Computed values

## CH3CH(CH3)OH on Cl-precovered Ir(111) (7.8 Cl/nm²), 1.03 nm² cell
r2SCAN+rVV10//rev-vdW-DF2 results
remark: the same calculation in rev-vdW-DF2 missed its lab check on clean surfaces; the layer rearranges into a higher form than its reference, and a lower one may exist; the search may have missed a lower arrangement of the layer
E_ads (negative if bound): -0.72 eV
change in E_ads with respect to the pristine surface (positive = less strongly bound): 0.36 eV